DFT results

- hydrogen adatom on the (111) face of iridium with a pre-existing C5H5 adlayer of 1.9 rings per nm², supercell area of 1.61 nm²: rev-vdW-DF2 (remark: this method missed its lab check on clean surfaces; the layer has a lower arrangement that the search missed) formation energy (against H2(g)) -0.52 eV
- AlHI adsorbed on Al-terminated Ni2Al3(10-11): r²SCAN+rVV10//rev-vdW-DF2 (remark: the same calculation in rev-vdW-DF2 missed its lab check) formation energy (against Al(s) and HI(g)) -2.14 eV
- AlBrI on the Al-terminated (110) surface of D0₂₃ ZrAl₃: rev-vdW-DF2 (remark: this method missed its lab check) formation energy (against Al(s), HBr(g), HI(g) and H2(g)) -3.57 eV
- HCO adsorbed on Ru(101̄5) already carrying 5.9 C₂H₅ adsorbates per square nanometre, supercell area of 1.35 nm²: rev-vdW-DF2 (remark: this method missed its lab check on clean surfaces; the layer rearranges into a higher form than its reference, and a lower one may exist; the layer has a lower arrangement that the search missed; the search may have missed a lower arrangement of the layer) formation energy (against CH4(g), H2O(g) and H2(g)) 1.18 eV, change in adsorption energy from the clean surface (positive if weaker) 0.54 eV
- vacancy on a W site near the interface of amorphous HfO₂ on monolayer WSe₂, 3.2 Å into the monolayer WSe2 from interface 2, at a site bonded to 6 Se, Fermi level at the VBM of monolayer WSe2, against bcc W: HSE06+D3(BJ) (remark: one site in one model; a hybrid's energy for a metal is a doubtful reference; not checked against measurements) formation energy (charge +1) 5.97 eV, formation energy (charge 0) 5.88 eV
- an O vacancy near the interface of ZrO2/SiO2 on Si(001), 1.8 Å into the amorphous ZrO2 from interface 3, the second interface of SiO2 with ZrO2, at a site bonded to 3 Zr, Fermi level at the VBM of Si, against O2 molecules: hybrid DFT (HSE06) (remark: one site in one model; not checked against measurements) formation energy (charge +1) 5.24 eV, formation energy (charge 0) 6.53 eV
- HCO adsorbed on the Rh(211) surface precovered with 5.6 × 10^14 Cl atoms/cm², supercell area of 1.07 nm²: r²SCAN+rVV10//rev-vdW-DF2 (remark: the same calculation in rev-vdW-DF2 missed its lab check on clean surfaces; the slab's lower magnetic state isn't used) formation energy (against CH4(g), H2O(g) and H2(g)) 1.74 eV, change in adsorption energy from the clean surface (positive if weaker) 0.78 eV
- atomic O coadsorbed with 6.3 preadsorbed I atoms per nm² on Mo(321), supercell area of 1.11 nm²: r²SCAN+rVV10//rev-vdW-DF2 (remark: the same calculation in rev-vdW-DF2 missed its lab check on clean surfaces) formation energy (against H2O(g) and H2(g)) -1.52 eV, change in adsorption energy from the clean surface (positive if weaker) 0.43 eV
- N vacancy close to the GaN(11̄00)/Si₃N₄ interface, molecular N₂ reference state, Fermi level at Ev of GaN, site bonded to 3 Si lying 1.3 Å into amorphous Si₃N₄ from interface 2: hybrid DFT (HSE06) (remark: one site in one model; the defect moves or rebonds away from this site; not converged with the cell's size; not checked against measurements) formation energy (charge +3) -4.53 eV, formation energy (charge +2) -2.57 eV
- atomic Si adsorbed on Al/Cu-terminated η2-CuAl(001) (axes b < c < a): optB88-vdW//rev-vdW-DF2 (remark: the same calculation in rev-vdW-DF2 missed its lab check) formation energy (against SiH4(g) and H2(g)) -0.40 eV
- interstitial O in amorphous Ga-Zn oxide (Ga:Zn = 5:1), at a site where it rests at charge 0 as a peroxide ion, with O bonded to Ga at 1.89 Å, and O bonded to Ga at 1.93 Å, Ga at 1.96 Å, Fermi level at the conduction band minimum, against ½O2: HSE06 (relaxed in HSE06) (remark: a learned potential made the glass; not checked against measurements, and a related check on crystals missed; one site in one model) formation energy (charge -2) -2.02 eV
- SiH3 adsorbed on Si-terminated tetragonal WSi2(112) precovered with 16.9 F per nm², 1.24 nm² cell: RPBE//rev-vdW-DF2 (remark: the same calculation in rev-vdW-DF2 missed its lab check on clean surfaces; the surface itself rearranges; the layer rearranges into a higher form than its reference, and a lower one may exist; the layer has a lower arrangement that the search missed; may include a further rebuilding of the surface) formation energy (against SiH4(g) and H2(g)) 1.09 eV